low-density amorphous structure of InGaZnO4 at 5.53 grams per cubic centimetre, O atom (bonded to 2 In and 1 Ga at 1.90 to 2.18 Å), defect-free, quenched sample 6; LAK on r²SCAN geometries (remark: such values missed their lab check; a learned potential made the glass); quadrupole coupling C_Q of ¹⁷O: 5.19 MHz